We ran PBEsol+SOC on Y2Ir2Co (space group Immm) and found that its magnetic moment is 0.2 μB per atom.